[PBEsol ΔSCF on r2SCAN+rVV10 geometries] O-covered Ir(111) (0.25 ML, fcc sites, 2×2), surface Ir atom (bonded to O and 9 Ir, and to I of the adsorbate; 1.2 Å below the adsorbate-free surface's top heavy atom; one of 2 alike) beside intact adsorbed TiI4, adsorbate coverage of 0.98 per nm² (remark: its lab check passed, but had no case like this; at best metastable, as a reacted form is lower; a bond of the surface opens): Ir 4f7/2 binding energy (referenced to the Fermi level, calibrated to one measured line) = 60.71 eV, ΔBE(Ir 4f7/2) vs. the substrate peak = -0.10 eV